Simulation summary

1. isolated slab of 4 cation layers cleaved from bulk Fm-3m fluorite CeO2 parallel to (110), no adsorbates: r²SCAN+rVV10 (remark: not checked against measurements) diagonal component of the surface stress tensor along the 5.43 Å cell edge (tension positive) -0.93 N/m, transverse surface stress (90° to the 5.43 Å cell axis, tensile > 0) 3.21 N/m, absolute value of the shear surface stress τxy with x parallel to the 5.43 Å lattice vector 0.01 N/m